At the transition-state theory on ωB97M-V//r2SCAN+rVV10 level, the reaction C5H13O3Si* + H2O → C5H14O3Si + OH* at a full inhibitor layer of trimethoxy(propyl)silane (bound by Si(nPr)(OMe)3 + H* → SiC5H13O2* + CH4O; 2.0 per nm²) on a-TiO2 (4.1 OH/nm²) (1.46 nm² cell, gas at 10 Pa) (remark: r2SCAN+rVV10 missed its lab check on layers' densities and losses; one patch of a glass that a learned potential made; the loss may only thin the layer; the reference surface relaxed to a lower form; with estimated vibrations) shows a log10 of the net rate per site in s⁻¹, ignoring competing reactions (150 °C) of -10.1, a log10 of the net rate per site in s⁻¹, ignoring competing reactions (250 °C) of -6.7, a log10 of the net rate per site in s⁻¹, ignoring competing reactions (350 °C) of -4.4 and a log10 of the net rate per site in s⁻¹, ignoring competing reactions (450 °C) of -3.0.
At the transition-state theory on rev-vdW-DF2//r2SCAN+rVV10 level, the reaction N-[C6H12BO2]* + MoCl5 → N-MoCl4* + [C6H12BO2]Cl at a full inhibitor layer of pinacolborane (bound by HBpin + H* → BC6H12O2* + H2; 1.7 per nm²), less one molecule per cell, on amorphous Si3N4 with surface densities of 4.3 NH2 and 4.3 NH per nm² (1.16 nm² cell, gas at 10 Pa) (remark: not checked against measurements; its edge-sharing tetrahedra may be unusually reactive; one patch of a glass that a learned potential made; the slab has a lower form; with estimated vibrations) shows a log10 of the net rate per site in s⁻¹, ignoring competing reactions (250 °C) of -19.6, a log10 of the net rate per site in s⁻¹, ignoring competing reactions (400 °C) of -15.8 and a log10 of the net rate per site in s⁻¹, ignoring competing reactions (550 °C) of -13.4.
At the transition-state theory on rev-vdW-DF2//r2SCAN+rVV10 level, the reaction Ru(EtCp)2 → C14H17Ru* + H* (by C-H scission; Ru(EtCp)2 = bis(ethylcyclopentadienyl)ruthenium) at a full inhibitor layer of ethanol (bound by EtOH → C2H5O* + ½ H2; 5.7 per nm²) on bare Ru(0001) (1.57 nm² cell, gas at 10 Pa) (remark: not checked against measurements; assumes that the H is carried off; the inhibitors move aside, over an unknown barrier; with estimated vibrations) shows a log10 of the net rate per site in s⁻¹, ignoring competing reactions (150 °C) of -11.1, a log10 of the net rate per site in s⁻¹, ignoring competing reactions (250 °C) of -9.3 and a log10 of the net rate per site in s⁻¹, ignoring competing reactions (350 °C) of -8.0.
At the transition-state theory on optB88-vdW//r2SCAN+rVV10 level, the reaction [C4H9O3P]H* + Ru(EtCp)2 → [C4H9O3P]Ru(EtCp)* + EtCpH (Ru(EtCp)2 = bis(ethylcyclopentadienyl)ruthenium) at a full inhibitor layer of butylphosphonic acid (bound by BuPO3H2 + OH* → PC4H10O3* + H2O; 0.7 per nm²) on methylated a-SiO2 slab modeling SiOCH, bearing 2.8 Si-CH3 groups and 1.4 OH groups per nm² (1.45 nm² cell, gas at 10 Pa) (remark: not checked against measurements; one patch of a glass that a learned potential made; the slab may have a lower form; with estimated vibrations) shows a log10 of the net rate per site in s⁻¹, ignoring competing reactions (150 °C) of -10.1, a log10 of the net rate per site in s⁻¹, ignoring competing reactions (250 °C) of -8.1 and a log10 of the net rate per site in s⁻¹, ignoring competing reactions (350 °C) of -6.9.
According to transition-state theory on ωB97M-V//r2SCAN+rVV10, the reaction [C6H6N]* + GaMe3 → Me* + [C6H6N]GaMe2 (GaMe3 = trimethylgallium) at a full inhibitor layer of aniline (bound by aniline + OH* → C6H6N* + H2O; 4.5 per nm²), less one molecule per cell, on a-Al2O3 (7.2 OH/nm²) (1.11 nm² cell, gas at 10 Pa) (remark: not checked against measurements; an unconfirmed saddle; one patch of a glass that a learned potential made; the slab has a lower form; with estimated vibrations) has a log10 of the net rate per site in s⁻¹, ignoring competing reactions (150 °C) of -7.0, a log10 of the net rate per site in s⁻¹, ignoring competing reactions (250 °C) of -6.3 and a log10 of the net rate per site in s⁻¹, ignoring competing reactions (350 °C) of -5.8.
According to transition-state theory on optB88-vdW//r2SCAN+rVV10, the reaction Hf(NEtMe)4 → C12H31HfN4* + H* (by C-H scission, on the surface's metal atoms; Hf(NEtMe)4 = tetrakis(ethylmethylamido)hafnium) on bare (100) face of TiN (1.16 nm² cell, gas at 10 Pa) (remark: r2SCAN+rVV10 missed its lab check on sticking probabilities; assumes that the H is carried off; crowded by its periodic images) has a log10 of the net rate per site in s⁻¹, ignoring competing reactions (150 °C) of 0.8, a log10 of the net rate per site in s⁻¹, ignoring competing reactions (250 °C) of 3.1, a log10 of the net rate per site in s⁻¹, ignoring competing reactions (350 °C) of 3.9 and a log10 of the net rate per site in s⁻¹, ignoring competing reactions (450 °C) of 3.1.
At the transition-state theory on ωB97M-V//r2SCAN+rVV10 level, the reaction [C4H9S]* + Ru(EtCp)2 → EtCp* + [C4H9S]Ru(EtCp) (Ru(EtCp)2 = bis(ethylcyclopentadienyl)ruthenium) at a full inhibitor layer of butanethiol (bound by BuSH + OH* → C4H9S* + H2O; 3.3 per nm²), less one molecule per cell, on a-HfO2 (6.7 OH/nm²) (1.19 nm² cell, gas at 10 Pa) (remark: not checked against measurements; a lower path may exist; from a constrained structure, not a true saddle; one patch of a glass that a learned potential made; the constraint may raise the top; the separated products may be too high; the true top may be higher; with estimated vibrations) shows a log10 of the net rate per site in s⁻¹, ignoring competing reactions (150 °C) of -36.6, a log10 of the net rate per site in s⁻¹, ignoring competing reactions (250 °C) of -30.0 and a log10 of the net rate per site in s⁻¹, ignoring competing reactions (350 °C) of -25.4.
According to transition-state theory on rev-vdW-DF2//r2SCAN+rVV10, the reaction Si2Cl6 → Si2Cl3* + Cl* + Cl* + Cl* (in which further bonds part too) on bare (110) face of tungsten (1.13 nm² cell, gas at 10 Pa) (remark: this method missed its lab check on sticking probabilities; a lower, reacted state exists; other bonds change too) has a log10 of the net rate per site in s⁻¹, ignoring competing reactions (150 °C) of 4.1, a log10 of the net rate per site in s⁻¹, ignoring competing reactions (250 °C) of 3.7, a log10 of the net rate per site in s⁻¹, ignoring competing reactions (350 °C) of 3.1 and a log10 of the net rate per site in s⁻¹, ignoring competing reactions (450 °C) of 2.6.
According to transition-state theory on optB88-vdW//r2SCAN+rVV10, the reaction Mo(PhEt)2 → C16H19Mo* + H* (by C-H scission; Mo(PhEt)2 = bis(ethylbenzene)molybdenum) at a full inhibitor layer of aniline (bound by aniline → C6H6N* + ½ H2; 2.6 per nm²) on bare (110) face of molybdenum (1.54 nm² cell, gas at 10 Pa) (remark: not checked against measurements; a by-product's leaving isn't counted; a spectator ligand has slipped on or left its metal; a structure isn't fully relaxed; an unconfirmed saddle; other bonds change too; the inhibitors move aside, over an unknown barrier; with estimated vibrations) has a log10 of the net rate per site in s⁻¹, ignoring competing reactions (150 °C) of -15.8, a log10 of the net rate per site in s⁻¹, ignoring competing reactions (250 °C) of -13.2 and a log10 of the net rate per site in s⁻¹, ignoring competing reactions (350 °C) of -11.4.
According to transition-state theory on r2SCAN+rVV10, the reaction [C5H4N]* + Hf(MeCp)2Me(OMe) → Me* + [C5H4N]Hf(MeCp)2(OMe)* (Hf(MeCp)2Me(OMe) = methoxo(methyl)bis(methylcyclopentadienyl)hafnium) at a full inhibitor layer of pyridine (bound by pyridine → C5H4N* + ½ H2; 4.7 per nm²) on bare Cu(111) (1.48 nm² cell, gas at 10 Pa) (remark: not checked against measurements; from a constrained structure, not a true saddle; the final products' energy is unknown; with estimated vibrations) has a log10 of the net rate per site in s⁻¹, ignoring competing reactions (150 °C) of -65.1, a log10 of the net rate per site in s⁻¹, ignoring competing reactions (250 °C) of -53.3 and a log10 of the net rate per site in s⁻¹, ignoring competing reactions (350 °C) of -45.3.